First-principles data

[r2SCAN with semicore states] amorphous In-Ga-Zn oxide (In:Ga:Zn = 2:1:1), Zn atom (bonded to 4 O at 1.96 to 2.06 Å), defect-free, quenched sample 7 (remark: such values missed their lab check; a learned potential made the glass): nuclear quadrupole coupling constant C_Q of ⁶⁷Zn = -19.9 MHz
[HSE06 on r2SCAN geometries] amorphous InGaZnO_x (In/Ga/Zn molar ratio 2/1/3), Zn atom (with a share of the trapped electrons; neighbours O at 1.96, 2.01 and 2.07 Å; nearest metal In at 2.59 Å; 3.77 Å from the defect) at an O vacancy holding one H (charge -1; as H on metal; the missing O was bonded to 2 In and 2 Zn; nearest metals Zn at 1.9 Å, In at 1.9 Å, Zn at 2.3 Å, In at 2.6 Å and Zn at 3.7 Å) (remark: such values missed their lab check; a learned potential made the glass; it may ionize in a larger cell; metals trap two of the electrons, and in HSE06 such forms are almost never as stable as charge +1): nuclear quadrupole coupling constant C_Q of ⁶⁷Zn = 15.4 MHz, EFG tensor asymmetry = 0.38
[LAK on r2SCAN geometries] amorphous In-Zn-O with In:Zn = 1:3, Zn atom (neighbours O at 1.89, 1.92, 2.05 and 2.32 Å; nearest metal Zn at 2.83 Å; 2.7 Å from the defect) at an O vacancy (charge +2; the missing O was bonded to 1 In and 3 Zn; nearest metals Zn at 1.9 Å, In at 2.6 Å, Zn at 2.7 Å, Zn at 2.7 Å and Zn at 3.1 Å) (remark: such values missed their lab check; a learned potential made the glass; the sign means little, as η is near 1): nuclear quadrupole coupling constant C_Q of ⁶⁷Zn = -29.7 MHz, EFG tensor asymmetry = 1
[HSE06 on r2SCAN geometries] amorphous InGaZnO_x (In/Ga/Zn molar ratio 1/3/6), Zn atom (bonded to 4 O; 3.42 Å from the defect) at interstitial H (charge -1; as a hydroxyl; nearest metals Zn at 2.4 Å, Ga at 2.4 Å, Zn at 2.6 Å, Ga at 2.9 Å and Zn at 3.2 Å) (remark: such values missed their lab check; a learned potential made the glass; it may ionize in a larger cell; metals trap two of the electrons, and in HSE06 such forms are almost never as stable as charge +1; the sign means little, as η is near 1): nuclear quadrupole coupling constant C_Q of ⁶⁷Zn = -19.9 MHz
[LAK on r2SCAN geometries] amorphous InGaZnO_x (In/Ga/Zn molar ratio 1/1/2), Zn atom (bonded to 5 O at 1.98 to 2.31 Å), pristine structure from quench run 3 (remark: such values missed their lab check; a learned potential made the glass): nuclear quadrupole coupling constant C_Q of ⁶⁷Zn = -13.6 MHz
[HSE06 on r2SCAN geometries] amorphous In-Ga-Zn oxide (In:Ga:Zn = 4:2:3), Zn atom (with a share of the trapped electrons; neighbours O at 1.93, 2.00 and 2.08 Å; nearest metal In at 2.52 Å; 1.8 Å from the defect) at an O vacancy holding one H (charge -1; as H on metal; the missing O was bonded to 1 In, 1 Ga and 1 Zn; nearest metals Zn at 1.8 Å, In at 1.8 Å, In at 2.8 Å, In at 2.9 Å and Ga at 3.1 Å) (remark: such values missed their lab check; a learned potential made the glass; metals trap two of the electrons, and in HSE06 such forms are almost never as stable as charge +1): nuclear quadrupole coupling constant C_Q of ⁶⁷Zn = 16.6 MHz, EFG tensor asymmetry = 0.52
[HSE06 on r2SCAN geometries] a-InGaZnO4 (low density, 4.75 g/cc), Zn atom (bonded to 4 O; 2.26 Å from the defect) at an O vacancy holding one H (charge -1; as H on metal; the missing O was bonded to 1 In, 1 Ga and 2 Zn; nearest metals Zn at 1.7 Å, Ga at 2.0 Å, Zn at 2.3 Å, In at 2.5 Å and Zn at 3.2 Å) (remark: such values missed their lab check; a learned potential made the glass; it may ionize in a larger cell; metals trap two of the electrons, and in HSE06 such forms are almost never as stable as charge +1): nuclear quadrupole coupling constant C_Q of ⁶⁷Zn = 21.3 MHz
[r2SCAN] amorphous InGaZnO_x (In/Ga/Zn molar ratio 5/1/6), Zn atom (bonded to 4 O at 1.98 to 2.08 Å), pristine structure from quench run 4 (remark: such values missed their lab check; a learned potential made the glass): nuclear quadrupole coupling constant C_Q of ⁶⁷Zn = 12.6 MHz, EFG tensor asymmetry = 0.06
[LAK on r2SCAN geometries] amorphous InGaZnO_x (In/Ga/Zn molar ratio 1/1/4), Zn atom (bonded to 4 O; 3.97 Å from the defect) at interstitial H (charge +1; as a hydroxyl; nearest metals Zn at 2.3 Å, Zn at 2.4 Å, Zn at 2.5 Å, Zn at 2.6 Å and In at 2.7 Å) (remark: such values missed their lab check; a learned potential made the glass): nuclear quadrupole coupling constant C_Q of ⁶⁷Zn = 16.8 MHz
[r2SCAN] amorphous In-Ga-Zn oxide (In:Ga:Zn = 2:1:2), Zn atom (bonded to 4 O; 3.83 Å from the defect) at an O vacancy (charge +2; the missing O was bonded to 3 In; nearest metals In at 2.5 Å, In at 2.5 Å, In at 2.5 Å, In at 3.3 Å and Zn at 3.4 Å) (remark: such values missed their lab check; a learned potential made the glass; includes a lasting rearrangement of the glass): nuclear quadrupole coupling constant C_Q of ⁶⁷Zn = -24.4 MHz, EFG tensor asymmetry = 0.58
[LAK on r2SCAN geometries] amorphous In-Zn-O with In:Zn = 1:5, Zn atom (bonded to 4 O; to 5 O without the defect; 3.64 Å from the defect) at an O vacancy (charge 0; the missing O was bonded to 3 In and 2 Zn; nearest metals In at 1.5 Å, Zn at 2.2 Å, Zn at 2.3 Å, In at 2.6 Å and In at 2.6 Å) (remark: such values missed their lab check; a learned potential made the glass): nuclear quadrupole coupling constant C_Q of ⁶⁷Zn = 27.3 MHz